Calculated properties

With r2SCAN+rVV10, we obtain for the (010) face of monoclinic Cd3ZnSe3Te (space group Cm, #8) (8.6 Å thick) (remark: doubtful: it includes the strain energy of another functional's geometry) a surface energy per unit area of 0.38 J/m².